First-principles data

Calculations on tetragonal francium silver gold chloride Fr2AgAuCl6 (100) (I4/mmm, #139) (slab thickness = 7.2 Å) with r²SCAN yield a calculated band gap of 1.44 eV. Calculations on trigonal Mg3Cd3Se2Te4 (P3m1, #156) with MN12-SX yield a calculated largest eigenvalue gap in the neighborhood of the Fermi level of 1.776 eV and a calculated HOMO-LUMO gap of 1.776 eV.